Task: estimate the HISS result for substitutional strontium on the gallium site (Sr_Ga) in β-Ga₂O₃ (Ga site in a shell of 6 O, mean radius 2.00 Å, charge states +2 and +1 with net moments of 1 μB and 2 μB respectively) (remark: the same atoms are lower as another defect; the spin is unsure; may be a broken-symmetry spin state; the host also self-traps holes; such values missed their lab check).
Answer: Franck-Condon photoionization energy for hole release from charge +2 2.14 eV

Q: What does HISS give for a calcium–vacancy defect pair (Ca_Hf–V_O) in monoclinic HfO₂ (O site with Hf coordination number 3 and average bond distance 2.08 Å, supercell moment 0 μB for charge +2, 1 μB for charge +1, metastable atomic arrangement for charge +2) (remark: may be a broken-symmetry spin state; one charge is never the lowest (negative U); the host also self-traps holes; such values missed their lab check)?
A: The Franck-Condon photoionization energy for hole release from charge +2 is 2.24 eV.

Task: estimate the DD-r2SCAN result for a phosphorus–phosphorus defect pair (P_Si–P_Si) in alpha-quartz SiO₂ (spin magnetic moments of 0 and 1 μB in charge states +2 and +1, respectively) (remark: one charge is never the lowest (negative U); the pair isn't bound at some charges; such values missed their lab check).
Answer: vertical optical ionization energy, electron to the conduction band, initial charge state +1 8.22 eV and vertical emission energy for radiative hole capture at charge state +1 2.36 eV

Task: estimate the DD-r2SCAN result for a phosphorus–vacancy defect pair (P_Si–V_Ge) in zinc blende SiGe [F-43m, No. 216] (ordered alloy, total magnetic moment 0 μB for q = -1 and 1 μB for q = -2) (remark: the same atoms are lower as another defect; such values missed their lab check).
Answer: vertical optical ionization energy, electron to the conduction band, initial charge state -2 0.26 eV and vertical emission energy for radiative hole capture at charge state -2 0.84 eV

Task: estimate the r2SCAN result for an aluminum interstitial (Alᵢ) in AlN (N↑ − N↓ equivalent to 1 μB at q = 0 and 0 μB at q = -1, higher-lying local minimum at q = -1) (remark: such energies were too low in their lab check).
Answer: vertical optical ionization energy, electron to the conduction band, initial charge state -1 0.99 eV and vertical emission energy for radiative hole capture at charge state -1 3.92 eV

Q: What does HSE06 give for Co on La's site in hexagonal La2O3 [P-3m1] (net spin 5 μB at charge +3 and 6 μB at charge +2) (remark: the same atoms are lower as another defect; may be a broken-symmetry spin state; the spin is unsure; the host also self-traps holes; such energies were too low in their lab check)?
A: The Franck-Condon photoionization energy for hole release from charge +3 is 1.67 eV.

Q: What does r2SCAN give for a chlorine–hydrogen defect pair (Cl_C–Hᵢ) in 4H-SiC (h configuration on the C sublattice, M(q = 0) = 0 μ_B, M(q = -1) = 1 μ_B) (remark: a lower electronic state was found; depends on the cell's size; such energies were too low in their lab check)?
A: The vertical optical ionization energy, electron to the conduction band, initial charge state -1 is 0.62 eV and the vertical emission energy for radiative hole capture at charge state -1 is 1.99 eV.

Q: What does r2SCAN give for substitutional cobalt on the titanium site (Co_Ti) in rutile TiO₂ [P4₂/mnm, No. 136] (spin magnetic moments of 2 and 1 μB in charge states +1 and 0, respectively) (remark: one charge is never the lowest (negative U); the same atoms are lower as another defect; one charge would lose its carrier to a band; depends on the cell's size; the host also self-traps holes; such energies were too low in their lab check)?
A: The Franck-Condon photoionization energy for hole release from charge +1 is 0.57 eV.

Task: estimate the HISS result for Pd on Zr's site in monoclinic ZrO2 [P21/c] (net spin 2 μB at charge +2 and 1 μB at charge +1, in a metastable form at charge +1) (remark: the same atoms are lower as another defect; the host also self-traps holes; such values missed their lab check).
Answer: Franck-Condon photoionization energy for hole release from charge +2 2.02 eV

Q: What does HSE06 give for substitutional ruthenium on the indium site (Ru_In) in InP (spin magnetic moments of 1 and 2 μB in charge states 0 and -1, respectively) (remark: such energies were too low in their lab check)?
A: The vertical optical ionization energy, electron to the conduction band, initial charge state -1 is 0.28 eV and the vertical emission energy for radiative hole capture at charge state -1 is 1.07 eV.

Task: estimate the r2SCAN result for a fluorine–vacancy defect pair (F_O–V_In) in bixbyite In₂O₃ (In site in a shell of 6 O, mean radius 2.19 Å, charge states +2 and +1 with net moments of 2 μB and 1 μB respectively) (remark: the same atoms are lower as another defect; one charge would lose its carrier to a band; the host also self-traps holes; such energies were too low in their lab check).
Answer: Franck-Condon photoionization energy for hole release from charge +2 0.66 eV

Q: What does HSE06 give for substitutional aluminum on the yttrium site (Al_Y) in C-type Y₂O₃ (Y site in a shell of 6 O, mean radius 2.28 Å, charge states 0 and -1 with net moments of 0 μB and 1 μB respectively) (remark: such energies were too low in their lab check)?
A: The vertical optical ionization energy, electron to the conduction band, initial charge state -1 is 1.64 eV.